DFT results

When Fe_In in ZnInGaO4 (indium gallium zinc oxide) in R3m, rhombohedral (modeled as ordered, 1 x 10^20 defects per cm^3 of charge +1 and 4 unpaired spins, ignoring phonon scattering by free carriers, mean over all directions) is calculated with PBEsol (partly with r2SCAN force constants) + T-matrix and Boltzmann transport (remark: the same calculation in r2SCAN missed its lab check on dopants that give free carriers; leaves out scattering by the defect's spin or reorientation; the change in the bonds probably reaches beyond the atoms calculated; the real, disordered material conducts heat much less well), the LTC at 300 K with the defect modelled solely by its mass difference ΔM is 21.9 W/mK.
When Ga on C's site in 4H-SiC in P63mc (4H polytype, hexagonal (h) C site, neutral, 1 unpaired electron, averaged over directions) is calculated with r2SCAN + T-matrix and Boltzmann transport (remark: this method missed its lab check; leaves out scattering by the defect's spin or reorientation; rough, as it's largely extrapolated to long waves; rough, as its electronic state depends on the k-points), the κ_ph (T = 300 K, n_def = 1 × 10²¹ cm⁻³) is 45.4 W/mK.
When Ir on Ga's site in β-Ga2O3 in C2/m (octahedral Ga site, neutral, 1e20 defects/cm³, averaged over directions) is calculated with PBEsol (partly with r2SCAN force constants) + T-matrix and Boltzmann transport (remark: the same calculation in r2SCAN missed its lab check), the LTC at 300 K with the defect modelled solely by its mass difference ΔM is 14.2 W/mK and the lattice thermal conductivity κ_L at 300 K including only the force-constant perturbation of the defect is 16.2 W/mK.
When P_i in diamond-cubic germanium (q = -1, no scattering by free electrons or holes) is calculated with PBEsol (partly with r2SCAN force constants) + T-matrix and Boltzmann transport (remark: the same calculation in r2SCAN missed its lab check on dopants that give free carriers; rough, as its electronic state depends on the k-points; the host's gap nearly or wholly closes in this functional; rough, as an atom is too loosely held to be harmonic; sensitive to a small gap between the defect's levels), the κ_L at 300 K with 1 × 10¹⁷ defects/cm³ is 49.7 W/mK, the lattice thermal conductivity (LTC) with 1 × 10^18 defects/cm^3 at T = 300 K is 48.0 W/mK, the lattice heat conductivity for 1 × 10¹⁹ defects per cubic centimeter at 300 K is 39.4 W/mK, the κ_L at 300 K with 1 × 10²⁰ defects/cm³ is 22.0 W/mK and the κ_ph (T = 300 K, n_def = 1 × 10²¹ cm⁻³) is 8.05 W/mK.
When P_N in beta-silicon nitride in P6_3/m, hexagonal (6h N site, charge -2, P relaxed off-centre, no free-carrier scattering, direction-averaged) is calculated with HSE06 (partly with r2SCAN force constants) + T-matrix and Boltzmann transport (remark: the same calculation in r2SCAN missed its lab check on dopants that give free carriers; the defect's scattering is probably a little low; this method makes the pure crystal's conductivity far too high), the κ_L at 300 K with 1 × 10¹⁷ defects/cm³ is 204 W/mK, the lattice thermal conductivity (LTC) with 1 × 10^18 defects/cm^3 at T = 300 K is 198 W/mK, the lattice heat conductivity for 1 × 10¹⁹ defects per cubic centimeter at 300 K is 160 W/mK, the κ_L at 300 K with 1 × 10²⁰ defects/cm³ is 80.6 W/mK and the κ_ph (T = 300 K, n_def = 1 × 10²¹ cm⁻³) is 33.2 W/mK.
When Ag_Zn in zincite (zinc(II) oxide) (charge state -1, free-carrier scattering neglected, defect concentration 1 × 10²⁰ cm⁻³, directionally averaged) is calculated with r2SCAN + T-matrix and Boltzmann transport (remark: this method missed its lab check on dopants that give free carriers; the defect's scattering is probably a little low; rough, as an atom is too loosely held to be harmonic), the lattice contribution to thermal conductivity at 300 K including boundary scattering with L_b = 20 nm is 8.94 W/mK, the lattice contribution to thermal conductivity at 300 K including boundary scattering with L_b = 100 nm is 15.2 W/mK and the lattice contribution to thermal conductivity at 300 K including boundary scattering with L_b = 1000 nm is 21.1 W/mK.
We ran r2SCAN + T-matrix and Boltzmann transport on Zr_Ga in zinc-blende gallium(III) arsenide in F-43m, cubic (charge-neutral, 1 unpaired spin) (remark: this method missed its lab check; leaves out scattering by the defect's spin or reorientation) and found that its κ_L at 300 K with 1 × 10¹⁷ defects/cm³ is 41.9 W/mK, its lattice thermal conductivity (LTC) with 1 × 10^18 defects/cm^3 at T = 300 K is 39.2 W/mK, its lattice heat conductivity for 1 × 10¹⁹ defects per cubic centimeter at 300 K is 30.6 W/mK, its κ_L at 300 K with 1 × 10²⁰ defects/cm³ is 16.0 W/mK and its κ_ph (T = 300 K, n_def = 1 × 10²¹ cm⁻³) is 5.73 W/mK.
We ran HSE06 (partly with r2SCAN force constants) + T-matrix and Boltzmann transport on Mn_Hf in monoclinic hafnium dioxide in P2_1/c, monoclinic (q = -2, 5 unpaired spins, phonon–free-carrier scattering neglected, defect density 1×10²⁰ cm⁻³, a < b < c) (remark: the same calculation in r2SCAN missed its lab check on dopants that give free carriers; the defect's scattering is probably a little low; leaves out scattering by the defect's spin or reorientation; the host's anharmonic force constants fit less well than usual) and found that its a-axis phonon thermal conductivity at 300 K is 11.8 W/mK, its lattice thermal conductivity along the b axis at 300 K is 12.5 W/mK and its lattice thermal conductivity perpendicular to the ab plane at 300 K is 10.1 W/mK.
We ran PBEsol (partly with r2SCAN force constants) + T-matrix and Boltzmann transport on vanadium incorporated on the In sublattice in wurtzite indium(III) nitride (+2 charge state, 1 × 10²⁰ defects per cm³, excluding phonon scattering by free carriers) (remark: the same calculation in r2SCAN missed its lab check on dopants that give free carriers; the defect's scattering is probably a little low; the change in the bonds probably reaches beyond the atoms calculated; from a small supercell, whose images affect the defect strongly; the host's gap nearly or wholly closes in this functional) and found that its lattice thermal conductivity perpendicular to the c axis at 300 K is 54.8 W/mK and its c-axis lattice thermal conductivity κ_L at 300 K is 57.7 W/mK.
When Sb_Zn in cubic zinc(II) selenide (+1 charge state, 1 × 10²⁰ defects per cm³, excluding phonon scattering by free carriers) is calculated with r2SCAN + T-matrix and Boltzmann transport (remark: this method missed its lab check on dopants that give free carriers; the defect's scattering is probably a little low), the lattice contribution to thermal conductivity at 300 K including boundary scattering with L_b = 20 nm is 3.20 W/mK, the lattice contribution to thermal conductivity at 300 K including boundary scattering with L_b = 100 nm is 5.29 W/mK and the lattice contribution to thermal conductivity at 300 K including boundary scattering with L_b = 1000 nm is 7.40 W/mK.
We ran HSE06 (partly with r2SCAN force constants) + T-matrix and Boltzmann transport on Ni on Al's site in wurtzite AlN in P63mc (charge -1, 2 unpaired electrons, no free-carrier scattering, 1e20 defects/cm³, averaged over directions) (remark: the same calculation in r2SCAN missed its lab check on dopants that give free carriers; the defect's scattering is probably a little low; leaves out scattering by the defect's spin or reorientation; from a small supercell, whose images affect the defect strongly; the force constants are rough) and found that its lattice contribution to thermal conductivity at 300 K including boundary scattering with L_b = 20 nm is 28.4 W/mK, its lattice contribution to thermal conductivity at 300 K including boundary scattering with L_b = 100 nm is 56.2 W/mK and its lattice contribution to thermal conductivity at 300 K including boundary scattering with L_b = 1000 nm is 82.7 W/mK.
We ran r2SCAN + T-matrix and Boltzmann transport on Sr_Si in zinc-blende GeSi (ordered approximant, uncharged defects at 1 x 10^20/cm3, strontium relaxed out of the substitutional site, much like a close vacancy–interstitial pair) (remark: this method missed its lab check; rough, as its electronic state depends on the k-points; the real, disordered material conducts heat much less well; rough, as an atom is too loosely held to be harmonic; sensitive to a small gap between the defect's levels) and found that its LTC at 300 K with the defect modelled solely by its mass difference ΔM is 75.9 W/mK and its lattice thermal conductivity κ_L at 300 K including only the force-constant perturbation of the defect is 29.1 W/mK.
We ran r2SCAN + T-matrix and Boltzmann transport on Sn_Te in ZnTe (zinc telluride) in F-43m, cubic (-2 charge state, 1 × 10²⁰ defects per cm³, excluding phonon scattering by free carriers) (remark: this method missed its lab check on dopants that give free carriers; the defect's scattering is probably a little low; the change in the bonds probably reaches beyond the atoms calculated) and found that its lattice thermal conductivity κ_L at 300 K including only the force-constant perturbation of the defect is 13.6 W/mK.
When Cr_Al in α-aluminium oxide (orientation-averaged, defect charge -1, spin moment 4 μ_B, neglecting scattering by free electrons and holes) is calculated with PBEsol (partly with r2SCAN force constants) + T-matrix and Boltzmann transport (remark: the same calculation in r2SCAN missed its lab check on dopants that give free carriers; the defect's scattering is probably a little low; leaves out scattering by the defect's spin or reorientation; sensitive to a small gap between the defect's levels), the κ_L at 300 K with 1 × 10¹⁷ defects/cm³ is 36.5 W/mK, the lattice thermal conductivity (LTC) with 1 × 10^18 defects/cm^3 at T = 300 K is 36.3 W/mK, the lattice heat conductivity for 1 × 10¹⁹ defects per cubic centimeter at 300 K is 35.3 W/mK, the κ_L at 300 K with 1 × 10²⁰ defects/cm³ is 29.0 W/mK and the κ_ph (T = 300 K, n_def = 1 × 10²¹ cm⁻³) is 15.7 W/mK.
When Ca_In in bixbyite indium sesquioxide in Ia-3, cubic (C2 site of the In sublattice, net charge +1, 1x10^20 defects per cm^3, ignoring scattering by free electrons and holes) is calculated with HSE06 (partly with r2SCAN force constants) + T-matrix and Boltzmann transport (remark: the same calculation in r2SCAN missed its lab check on dopants that give free carriers), the LTC at 300 K with the defect modelled solely by its mass difference ΔM is 12.4 W/mK.
When Re_C in diamond (carbon) (q = +1, 2 unpaired spins, without phonon-carrier scattering) is calculated with PBEsol (partly with r2SCAN force constants) + T-matrix and Boltzmann transport (remark: the same calculation in r2SCAN missed its lab check on dopants that give free carriers; leaves out scattering by the defect's spin or reorientation; rough, as it's largely extrapolated to long waves; from a small supercell, whose images affect the defect strongly), the κ_ph (T = 300 K, n_def = 1 × 10²¹ cm⁻³) is 76.9 W/mK.